formula & system & functional & remark & (0/-1) charge transition level above the VBM of 4H-SiC [eV] \\
\hline
Si vacancy close to the SiO$_2$/4H-SiC interface, SiO$_2$ covering both polar faces of the 4H-SiC & 0.7 Å into the 4H-SiC from interface 1, the Si face, (0001), of 4H-SiC against SiO2, at a site bonded to 3 C + 1 O & r2SCAN & one site in one model; a metastable level in HSE06; the defect moves or rebonds away from this site; includes a wider rearrangement of the stack; its rebonding leaves an atom further out short of a bond; a broken-symmetry spin state; the same calculation in HSE06 missed its lab check & 1.61 \\